Simulation summary

When the point defect Rh_{Pd} in LaPd2F8 (C2/m) (1/6 substitution) is calculated with r2SCAN (remark: doubtful: the cells may be in different spin or electronic states, so their differences needn't come from the stated change), the density of electronic states g(E) within roughly 0.4 eV on either side of the Fermi level is 0.108 states/eV per atom.
We ran HSE06 on the point defect W_{Mo} in Ti2MoPd (P4/mmm) (1/8 substitution) and found that its density of electronic states g(E) within roughly 0.4 eV on either side of the Fermi level is 0.500 states/eV per atom.
When the point defect Li_{Mg} in MgAg2Zn (Fm-3m) (1/8 substitution) is calculated with HSE06, the density of electronic states g(E) within roughly 0.4 eV on either side of the Fermi level is 0.252 states/eV per atom.
We ran PBEsol on the point defect Gd_{La} (site 1 of 2) in CaLa2Ir (R3m) (1/14 substitution) and found that its density of electronic states g(E) within roughly 0.4 eV on either side of the Fermi level is 1.052 states/eV per atom, its spin polarization near the Fermi level is -1.99 %, its net spin magnetisation per cell is 7.473 Bohr magnetons and its largest on-site spin moment is 6.997 Bohr magnetons.